{"compound": "low quartz (SiO2)", "system": "germanium substituting for silicon next to a vacant oxygen site (Ge_Si–Va_O), charge -1, spin 1/2, about C1 symmetry, nucleus: O with 2 Si at 1.60 to 1.66 Å, 3.45 Å from the atom with the most spin", "method": "r2SCAN on HSE06 geometries", "remark": "a lower, rearranged state exists; in a test radical the isotropic part was over 25% off the all-electron value", "¹⁷O isotropic hyperfine coupling constant [MHz]": -32.8, "anisotropic ¹⁷O hyperfine coupling constant b (A∥ = a + 2b) [MHz]": -2.01}
{"compound": "monoclinic HfO2", "system": "tantalum substituting for hafnium (Ta_Hf), charge 0, spin 1/2, about C1 symmetry, nucleus: O with 1 Ta at 2.14 Å and 3 Hf at 2.17 to 2.27 Å, 2.14 Å from the atom with the most spin", "method": "DD-PBE0 on HSE06 geometries", "¹⁷O isotropic hyperfine coupling constant [MHz]": 1.51, "anisotropic ¹⁷O hyperfine coupling constant b (A∥ = a + 2b) [MHz]": -3.92, "¹⁷O quadrupolar coupling constant C_Q [MHz]": -1.14, "site spin magnetisation (Voronoi-cell integration) [electrons]": 0.039}